Simulation summary

Co4NiSi10 [Immm, No. 71], under +5.4% shear between [100] and [001] / PET-OMat-S (machine-learned potential) / strain energy 5.523 meV atom⁻¹ / shear component of the stress tensor 2.545 GPa